Computed values

| formula | system | method | remark | solute binding energy relative to a substitutional site in bulk NiAl, negative if bound [eV] |
|---|---|---|---|---|
| Mg substituting for Ni at the Σ3 (111)[1-10] symmetric tilt grain boundary in NiAl with the CsCl structure | substituting for Ni 1.2 Å from the boundary plane, one solute atom per 0.57 nm² | r2SCAN | not checked against measurements | -0.24 |